1. C₄Ge₃Sn (space group No. 8): GGA-PBEsol (remark: doubtful: it relaxed to a cell whose proportions differ from the given one's by over 8%) hole effective mass (harmonic mean over directions) 0.076 m_0, excess enthalpy over a mechanical mixture of Cmmm GeC and Cmmm SnC 26.48 meV per atom
2. Ca₂InNi₄Si₃ (space group No. 115), neutral Si vacancy defect (4-fold site), 30-atom cell: r²SCAN electronic DOS in a window of about ±0.4 eV centered on the Fermi energy 0.556 states/eV per atom
3. (101)-oriented AgSr₂ surface (space group No. 140), 7.9 Å film: HSE12s (remark: doubtful: it includes the strain energy of another functional's geometry) E_surf 0.40 J m⁻²
4. Cd3ZnSTe3 (space group Amm2): r²SCAN a-axis lattice constant 4.409 Å, lattice parameter b 8.949 Å, c 12.54 Å
5. 2H-copper aluminum oxide, Se substitutional on Al, 1 in 8: HSE a-axis lattice constant 2.934 Å, c 11.25 Å, ⟨d⟩ from the doped site to its 6 NNs 2.103 Å, lattice volume change on a per-atom basis 5.240 %
6. Al₉CoMoNb (space group No. 149), neutral Al vacancy defect (site 3 of 4), 36-atom cell: DFT-LDA electronic DOS in a window of about ±0.4 eV centered on the Fermi energy 0.639 states/eV per atom, net spin magnetic moment per cell 0.000 μ_B, max. atomic spin moment m_s 0.000 μ_B
7. (112̄0)-oriented NiS₂Te surface (space group No. 166), 5.1 Å film: r²SCAN-L work function Φ 5.00 eV
8. LaCu2GaGe (space group I4mm), Zn substituting for Ga, 1 in 5: SG4 electronic DOS in a window of about ±0.4 eV centered on the Fermi energy 0.407 states/eV per atom
9. chalcopyrite zinc tin phosphide, B substitutional on Sn, 1 in 10: HSE theoretical width of the largest electronic gap close to E_F 1.832 eV, theoretical ε(lowest unoccupied) − ε(highest occupied) 0.000 eV; vs measured: undoped ZnSnP2 (I-42d): band gap = 1.66 eV (298 K, direct)
10. ThIrSi3 (space group I4mm), neutral Th vacancy, 25-atom cell: HSE12 electronic DOS in a window of about ±0.4 eV centered on the Fermi energy 0.252 states/eV per atom
11. (010)-oriented Hf₃Mo₂Pd surface (space group No. 65), 20.6 Å film: r²SCAN electronic DOS in a window of about ±0.2 eV centered on the Fermi energy 0.963 states/eV per atom
12. (010)-oriented Ag₄Se₄Si surface (space group No. 8), 13.2 Å film: r²SCAN E_vac − E_CBM 5.55 eV
13. (112̄0)-oriented AgS₂Y surface (space group No. 156), 6.0 Å film: PET-OMat-S (machine-learned potential) E_surf 0.57 J m⁻²
14. (100)-oriented AlInS₂ surface (space group No. 140), 11.7 Å film: SCAN+rVV10 electronic DOS in a window of about ±0.2 eV centered on the Fermi energy 0.077 states/eV per atom
15. stannite Cu₂HgSe₄Sn (space group No. 121), Ta substitutional on Sn, 1 in 4: DFT-LDA (remark: doubtful) net spin magnetic moment per cell 0.239 μ_B, max. atomic spin moment m_s 0.080 μ_B
16. (110)-oriented CoNi₄Rh₄ surface (space group No. 139), 10.8 Å film: GGA-PBEsol average nearest-neighbor distance 2.464 Å, z_max − z_min of the slab's atomic positions 8.958 Å, shortest interatomic distance 2.416 Å
17. 2H-tungsten ditelluride, 2D sheet, 2 layers: r²SCAN+rVV10 ionization energy 4.84 eV
18. CsNa2Bi (space group R-3m), neutral H interstitial, 32-atom cell, from the pure elements: r²SCAN formation energy 0.85 eV
19. AlCdLa₃S₇ (space group No. 173): r²SCAN theoretical width of the largest electronic gap close to E_F 2.757 eV, theoretical ε(lowest unoccupied) − ε(highest occupied) 2.757 eV
20. (100)-oriented CeSbSc surface (space group No. 139), 8.8 Å film: GGA-PBEsol work function Φ 3.21 eV
21. (100)-oriented Pb₄SnTe₅ surface (space group No. 71), 9.1 Å film: HSE03 theoretical direct band gap 1.107 eV; vs measured: Pb0.8Sn0.2Te (alloy, Fm-3m): band gap = 0.21 eV (300 K, p-type, electrolyte contact, near-surface region, capacitance-voltage extrapolation)
22. HfS₄Ti, Nb substitutional on Hf in a sheet, 1 in 6: r²SCAN (remark: doubtful) energy of substitution 2.07 eV
23. (112̄0)-oriented Cd₂STe surface (space group No. 160), 6.5 Å film: GGA-PBEsol E_surf 0.30 J m⁻²
24. La₆Sb₅Se (space group No. 12), Y substitutional on La (site 1 of 2), 1 in 18: DFT-LDA electronic DOS in a window of about ±0.4 eV centered on the Fermi energy 0.244 states/eV per atom
25. Ba₂NiRh (space group No. 160): HSE theoretical energy band gap 0.00 eV
26. (112̄0)-oriented Br₂CaHg surface (space group No. 166), 6.2 Å film: MS-PBEl theoretical direct band gap 3.566 eV
27. (001)-oriented CN₄Sc₅ surface (space group No. 87), 6.7 Å film: rev-vdW-DF2 electronic DOS in a window of about ±0.2 eV centered on the Fermi energy 0.389 states/eV per atom
28. (101̄0)-oriented GaPd₂Sc surface (space group No. 194), 7.4 Å film: HSE theoretical energy band gap 0.00 eV
29. Hf₆PSi₂ (space group No. 189): GGA-PBEsol (remark: without LO-TO splitting) maximum zone-center phonon frequency (no LO-TO splitting) 407 cm⁻¹
30. Al₂Pt₃Zr (space group No. 194): DFT-LDA electronic DOS in a window of about ±0.4 eV centered on the Fermi energy 0.408 states/eV per atom
31. CrRh₂ (space group No. 194): GAM electronic DOS in a window of about ±0.2 eV centered on the Fermi energy 0.860 states/eV per atom
32. NbCoP (space group Pnma): MACE-MPA-0 (machine-learned potential) V/N 12.8 Å³/atom